DFT-r2SCAN gives LaRh2CoGa4 in R-3m an electronic DOS in a window of about ±0.2 eV centered on the Fermi energy of 0.389 states/eV per atom.